Formula  System  Method  Remark  Bader atomic charge q(O) in the electronic ground state [e]  Bader charge on O in the core-hole state, including the charge of the hole [e]  ΔN<sub>Bader</sub> of the adsorbate (core-hole state minus ground state, overestimates charge transfer)
wurtzite ZnO(10-10) face after fluorination to 11.9 F atoms per nm²  O atom (bonded to H and C; donating an H bond to O) of intact adsorbed acetylacetone (enol), coverage 0.75 per nm²  r²SCAN on r²SCAN+rVV10 geometries  the surface is metastable, as it has a lower form; at best metastable, as a reacted form is lower; a bond of the surface opens  -1.24  -0.77  0.13